When monoclinic Sc₃InSi₄O₁₄ (#5) is calculated with r²SCAN (remark: doubtful: it includes the strain energy of another functional's geometry), the alloy formation enthalpy from the C2/m parent compounds In₂Si₂O₇ and Sc₂Si₂O₇ is 2.174 meV atom⁻¹.
When monoclinic CdGeSn₄S₃Se₃ (#10) is calculated with GGA-PBE (remark: doubtful: it includes the strain energy of another functional's geometry), the E_form is -0.35 eV/atom.
When hexagonal In₇Bi (#187) is calculated with GGA-PBEsol, the E_form is 0.02 eV/atom.
When trigonal HfZr₂CN₂ (#164) is calculated with GGA-PBEsol, the unit-cell edge length a is 3.238 Å, the unit-cell parameter c is 7.924 Å, the density is 9.252 g/cm^3, the average nearest-neighbor distance ⟨dNN⟩ is 2.260 Å and the shortest interatomic contact is 2.241 Å.